## La2Rh4CuBi3 (#115)
DFT-HSE06 results
wavenumber of the lowest-lying optical phonon at the Brillouin zone centre (negative if imaginary): 34.86 cm⁻¹